{"formula": "the aqueous cleavage of the Si-O bond of Si(OSiH3)(OH)2-OSiH3 (a cluster model of SiO2) by water (helped by H2SO4)", "case": "3 further explicit waters, etchant at 1 mol/L, its parts already together, associative path", "xc": "ωB97M-V/C-PCM//B3LYP-D4", "remark": "this method missed its lab check", "ΔG_RC relative to isolated reactants (T = 25 °C) [kJ mol⁻¹]": 12.8, "ΔG_TS1 relative to the sum of the isolated reactants (Si–O bond making, T = 25 °C) [kJ mol⁻¹]": 70.3, "ΔG for forming the first intermediate, an adduct, from the separate reactants at 25 °C [kJ mol⁻¹]": 64.7, "TS2 free energy vs. free reactants (2 H transfers, 25 °C) [kJ mol⁻¹]": 72.2, "Gibbs energy ΔG of the 2nd intermediate (addition complex) relative to the infinitely separated reactants at 25 °C [kJ mol⁻¹]": 63.3, "G(TS3, Si-O breaking + H transfer) − G(separated reactants) at 25 °C [kJ mol⁻¹]": 67.3}
{"formula": "layered hexagonal phase of AlN with a lutetium cation fraction of 50%, constrained to stay flat", "case": "cell and ions relaxed to zero stress, single Al₂₄Lu₂₄N₄₈ SQS cell", "xc": "r²SCAN+rVV10", "ECN(Al)": 4.1, "average length of bonds to Al [Å]": 1.986, "ECN(Lu)": 4.7, "average length of bonds to Lu [Å]": 2.216, "ECN(N)": 4.1, "average length of bonds to N [Å]": 2.080}